DFT results

At the r2SCAN+rVV10 level, the (11-20) surface of Mg2NiO3 in P-3m1 (7.5 Å film) shows a largest local magnetic moment (spin contribution) of 1.673 Bohr magnetons.
At the r2SCAN level, RbCrSnSe4 in Pm shows a largest local magnetic moment (spin contribution) of 3.047 Bohr magnetons.
According to PBEsol, a Si_As center in Cs2Sr2PAs in P4mm (doped with 25% silicon) (remark: doubtful: differences from other cells or methods may come from unequal k-meshes, smearings or other settings) has a largest local magnetic moment (spin contribution) of 0.442 Bohr magnetons.
According to HSEsol, CuInCr4Se8 in I-4m2 has a largest local magnetic moment (spin contribution) of 3.095 Bohr magnetons.
At the r2SCAN level, the (100) surface of VBiO3 in Pnma (11.2 Å thin film) shows a largest local magnetic moment (spin contribution) of 1.654 Bohr magnetons.
At the HSE06 level, a free-standing 2D crystal of Zr2VSe6 shows a largest local magnetic moment (spin contribution) of 1.164 Bohr magnetons.
According to HSE06, FeCoPd4Ni5 in Cm has a largest local magnetic moment (spin contribution) of 3.598 Bohr magnetons.
At the HISS level, MnFe3Co in Cmmm shows a largest local magnetic moment (spin contribution) of 3.647 Bohr magnetons.
At the MS-B86bl level, Ba2FeTaO6 (barium iron tantalate) in Fm-3m (remark: not the ground state) shows a largest local magnetic moment (spin contribution) of 4.112 Bohr magnetons.
According to DD-r2SCANH, a Nb_Al center (site 2 of 2) in CaAl2O4 (calcium monoaluminate) in P2_1/m (1 of 8 replaced) (remark: doubtful: differences from other cells or methods may come from unequal k-meshes, smearings or other settings) has a largest local magnetic moment (spin contribution) of 1.039 Bohr magnetons.
At the PBEsol level, the (100) surface of CaVAs2O8 in C2/m (8.0 Å thin film) shows a largest local magnetic moment (spin contribution) of 0.258 Bohr magnetons.
At the PBEsol level, Na3Cu2SbO6 in C2/m (remark: not the ground state) shows a largest local magnetic moment (spin contribution) of 0.595 Bohr magnetons.